{"compound": "Cu2BeGeS4", "space_group": "I-42m, #121", "system": "gap: HSE06, wavelength: 589, thickness: 500", "method": "r2SCAN with independent particles and HSE06's gap, where absorption reaches 1 per μm", "remark": "by direct transitions alone, 0.12 eV above the indirect gap", "threshold energy hν for an absorption coefficient of 1 per micron [eV]": 1.76}